First-principles data

crystal  symmetry  system  functional  remark  result
KIrSe2  R3m  -  DFT-r2SCAN  -  atomic volume 23.1 A^3/atom
Al2BAs3  P3m1  -0.5% uniaxial strain along [0001]  DFT-PBEsol  -  frequency of the lowest Γ-point optical mode (negative values denote imaginary frequencies) 61.03 cm-1; mean κ_lat (T = 300 K) 28.90 W/mK; κ_L (⊥ c, 300 K) 31.06 W/mK; c-axis lattice thermal conductivity at 300 K 24.58 W/mK; average κ_L at 300 K (isotopically pure) 29.07 W/mK
LuScSe2BrCl  Pmm2  lattice parameters set to LuScS2BrCl values  SevenNet-l3i5+D3(BJ) (machine-learned potential)  without LO-TO splitting  highest-frequency Γ mode without LO–TO splitting 284 cm-1
Zn2SSe  P-4m2  -  DFT-PBEsol  -  frequency of the lowest Γ-point optical mode (negative values denote imaginary frequencies) 61.07 cm-1; ε_∞ (isotropic average) 6.745; isotropically averaged refractive index n(λ → ∞) 2.597; Δn (n_e − n_o) -0.008
ordered Mg0.25Hg0.5Zn0.25Te  P3m1  -  DFT-r2SCAN  -  atomic volume 33.3 A^3/atom
ordered Mo0.4W0.6C  Amm2  lattice parameters set to Ta2W3C5 values  AM05  -  DOS near E_F (about ±0.2 eV) 0.194 states/eV per atom
ordered In0.2Ga0.4Al0.4P  R3m  -  DFT-r2SCAN  -  D_calc 3.589 g/cm3; average nearest-neighbour interatomic distance 2.378 angstrom; a 3.923 angstrom; lattice constant c 48.22 angstrom; average distance from the P site to its 4 nearest neighbors 2.407 angstrom
LiHfRhPb  F-43m  -  DFT (LDA)  -  effective mass of electrons 2.62 m_e
ordered ZnS0.875Se0.125  P3m1  -  DFT-HSE06  -  calculated band gap E_g 2.80 eV
CdMg2S2Se  R3m  -  DFT-PBEsol  -  atomic volume 24.4 A^3/atom
TiSnTe4  P3m1  lattice parameters set to ZrSnTe4 values  HSE12+SOC  -  DOS near E_F (about ±0.2 eV) 0.133 states/eV per atom
BeZnS2  P-4m2  -  DFT-r2SCAN  -  atomic volume 16.9 A^3/atom
ordered Ga0.25Al0.5In0.25P0.25As0.75  Pm  -  MS2  -  calculated band gap E_g 1.45 eV
PbSi2CGe2  Imm2  -  BEEF-vdW  -  atomic volume 22.6 A^3/atom
CdGa4P4Se  R3m  -  DFT (LDA)  -  calculated minimum direct band gap 1.016 eV
Ca2IrCuC  P4/mmm  -  SOGGA  -  frequency of the lowest Γ-point optical mode (negative values denote imaginary frequencies) -33.21 cm-1